Computed values

With HSE06 (partly with r2SCAN force constants) + T-matrix and Boltzmann transport, we obtain for Mg$_\text{Zn}$ in indium gallium zinc oxide [R3m] (ordered host, 1×10²⁰ defects per cm³ in charge state 0) (remark: the same calculation in r2SCAN missed its lab check; the real, disordered material conducts heat much less well) a ⟨τ$_{ph}$-def⁻¹⟩ at 0.5 THz of 0.0022 ns⁻¹, a ⟨τ$_{ph}$-def⁻¹⟩ at 1 THz of 0.037 ns⁻¹, a ⟨τ$_{ph}$-def⁻¹⟩ at 1.5 THz of 0.20 ns⁻¹, a ⟨τ$_{ph}$-def⁻¹⟩ at 2 THz of 0.68 ns⁻¹, a ⟨τ$_{ph}$-def⁻¹⟩ at 3 THz of 8.7 ns⁻¹ and a ⟨τ$_{ph}$-def⁻¹⟩ at 4 THz of 21 ns⁻¹.
Calculations on Na$_\text{Si}$ in 3C-silicon carbide (neutral defect with 3 unpaired electrons, concentration 1 × 10²⁰ cm⁻³) with PBEsol (partly with r2SCAN force constants) + T-matrix and Boltzmann transport (remark: the same calculation in r2SCAN missed its lab check; leaves out scattering by the defect's spin or reorientation; the change in the bonds probably reaches beyond the atoms calculated; from a small supercell, whose images affect the defect strongly) yield a ⟨τ$_{ph}$-def⁻¹⟩ at 2 THz of 0.62 ns⁻¹, a ⟨τ$_{ph}$-def⁻¹⟩ at 3 THz of 4.1 ns⁻¹, a ⟨τ$_{ph}$-def⁻¹⟩ at 4 THz of 26 ns⁻¹, a ⟨τ$_{ph}$-def⁻¹⟩ at 6 THz of 160 ns⁻¹, a ⟨τ$_{ph}$-def⁻¹⟩ at 8 THz of 130 ns⁻¹ and a ⟨τ$_{ph}$-def⁻¹⟩ at 12 THz of 120 ns⁻¹.